Computed values

Calculations on a suspended 0.44 nm diameter [10-10]-oriented nanowire of trigonal Pd2Al3 [P-3m1] (7 atoms per unit cell, composition Al4Pd3, T = 300 K, transport along the wire axis) with PBEsol on rescaled r²SCAN geometries (remark: not checked against measurements; partly reconstructed from the ideal cut; run without spin, though it may be magnetic) yield a G_ball (ΔE_F = -0.2 eV) of 1.00 G₀, a G_ball (ΔE_F = -0.1 eV) of 1.04 G₀, a G_ball (ΔE_F = +0.1 eV) of 1.96 G₀ and a G_ball (ΔE_F = +0.2 eV) of 1.43 G₀. With PBEsol on rescaled r²SCAN geometries, we obtain for a suspended 0.46 nm diameter [10-10]-oriented nanowire of hexagonal Al3Ir [P63/mmc] (8 atoms per unit cell, composition Al6Ir2, T = 300 K, transport along the wire axis) (remark: not checked against measurements; partly reconstructed from the ideal cut) a conductance in the ballistic limit of 3.34 G₀, a ballistic conductance per unit area of 1.57 ×10¹⁵ S/m², a ballistic conductance per area normalized to the bulk value of 5.92, a σ/σ_bulk (same constant τ) of 5.55 and a majority-spin fraction of the ballistic conductance of 58 %. With RPBE on rescaled r²SCAN geometries, we obtain for a suspended 0.42 nm diameter [111]-oriented nanowire of cubic TaN [Fm-3m] (10 atoms per unit cell, composition Ta5N5, T = 300 K, transport along the wire axis) (remark: not checked against measurements; gapped, so only thermal carriers conduct and the value is very unsure) a conductance in the ballistic limit of 0.0002 G₀, a ballistic conductance per unit area of 0.0001 ×10¹⁵ S/m², a ballistic conductance per area normalized to the bulk value of 0.0001 and a σ/σ_bulk (same constant τ) of 0.000. Calculations on a suspended 0.47 nm diameter [110]-oriented nanowire of tetragonal Al3Ti [I4/mmm] (D0₂₂ structure, 6 atoms per repeat, Al4Ti2, 300 K, current along the wire axis) with PBEsol on rescaled r²SCAN geometries (remark: not checked against measurements; partly reconstructed from the ideal cut; another spin state competes) yield a G_ball (ΔE_F = -0.2 eV) of 1.11 G₀, a G_ball (ΔE_F = -0.1 eV) of 0.832 G₀, a G_ball (ΔE_F = +0.1 eV) of 1.21 G₀ and a G_ball (ΔE_F = +0.2 eV) of 1.99 G₀. Calculations on a suspended 1.94 nm diameter [110]-oriented nanowire of cubic CoSi2 [Fm-3m] (89 atoms per unit cell, composition Co30Si59, T = 300 K, transport along the wire axis) with RPBE on rescaled r²SCAN geometries (remark: not checked against measurements) yield a conductance in the ballistic limit of 23.1 G₀, a ballistic conductance per unit area of 0.588 ×10¹⁵ S/m², a ballistic conductance per area normalized to the bulk value of 0.750 and a σ/σ_bulk (same constant τ) of 0.364. With RPBE on rescaled r²SCAN geometries, we obtain for a suspended 0.79 nm diameter [110]-oriented nanowire of cubic TaC [Fm-3m] (14 atoms per unit cell, composition Ta7C7, T = 300 K, transport along the wire axis) (remark: not checked against measurements; functionals differ widely on its moments) a conductance in the ballistic limit of 4.80 G₀, a ballistic conductance per unit area of 0.744 ×10¹⁵ S/m², a ballistic conductance per area normalized to the bulk value of 0.703, a σ/σ_bulk (same constant τ) of 0.246 and a majority-spin fraction of the ballistic conductance of 66 %. Calculations on a free-standing 1.19 nm diameter [10-10] nanowire of Co [P63/mmc] (46 atoms per repeat, 300 K, current along the wire) with r²SCAN on rescaled PBEsol geometries (remark: not checked against measurements; a lower magnetic state may have been missed) yield a G_ball (ΔE_F = -0.2 eV) of 12.8 G₀, a G_ball (ΔE_F = -0.1 eV) of 12.6 G₀, a G_ball (ΔE_F = +0.1 eV) of 12.0 G₀ and a G_ball (ΔE_F = +0.2 eV) of 12.2 G₀. With PBEsol + non-self-consistent spin-orbit coupling on rescaled r²SCAN geometries, we obtain for a suspended 1.17 nm diameter [100]-oriented nanowire of cubic OsAl [Pm-3m] (24 atoms per unit cell, composition Al12Os12, T = 300 K, transport along the wire axis) (remark: not checked against measurements; functionals differ widely on its moments; run without spin, though it may be magnetic) a G_ball (ΔE_F = -0.2 eV) of 12.7 G₀, a G_ball (ΔE_F = -0.1 eV) of 11.5 G₀, a G_ball (ΔE_F = +0.1 eV) of 9.23 G₀ and a G_ball (ΔE_F = +0.2 eV) of 9.24 G₀. With GGA-PBEsol, we obtain for a suspended 0.61 nm diameter [110]-oriented nanowire of cubic Ni [Fm-3m] (temperature 300 K, axial current flow, 7 atoms in the 1D unit cell) (remark: not checked against measurements) a conductance in the ballistic limit of 8.44 G₀, a ballistic conductance per unit area of 2.20 ×10¹⁵ S/m², a ballistic conductance per area normalized to the bulk value of 1.16, a σ/σ_bulk (same constant τ) of 1.07 and a majority-spin fraction of the ballistic conductance of 30 %. Calculations on a suspended 1.05 nm diameter [100]-oriented nanowire of tetragonal Al3Hf [I4/mmm] (D0₂₂ structure, 20 atoms per repeat, Al15Hf5, 300 K, current along the wire axis) with PBEsol + non-self-consistent spin-orbit coupling on rescaled r²SCAN geometries (remark: not checked against measurements; partly reconstructed from the ideal cut) yield a conductance in the ballistic limit of 6.19 G₀, a ballistic conductance per unit area of 0.554 ×10¹⁵ S/m², a ballistic conductance per area normalized to the bulk value of 1.08 and a σ/σ_bulk (same constant τ) of 0.685. With r²SCAN, we obtain for a free-standing 0.46 nm diameter [0001] nanowire of Ta2N [P-3m1] (6 atoms per repeat, as Ta4N2, 300 K, current along the wire) (remark: not checked against measurements; magnetic here, unlike the bulk, perhaps spuriously; another spin state competes) a conductance in the ballistic limit of 1.52 G₀, a ballistic conductance per unit area of 0.720 ×10¹⁵ S/m², a ballistic conductance per area normalized to the bulk value of 0.779, a σ/σ_bulk (same constant τ) of 0.529 and a majority-spin fraction of the ballistic conductance of 67 %. Calculations on a free-standing 0.59 nm diameter [100] nanowire of ZrSi2 [Cmcm] (6 atoms per repeat, as Zr2Si4, 300 K, current along the wire) with PBEsol on rescaled r²SCAN geometries (remark: not checked against measurements) yield a G_ball (ΔE_F = -0.2 eV) of 5.21 G₀, a G_ball (ΔE_F = -0.1 eV) of 4.54 G₀, a G_ball (ΔE_F = +0.1 eV) of 2.48 G₀ and a G_ball (ΔE_F = +0.2 eV) of 2.05 G₀.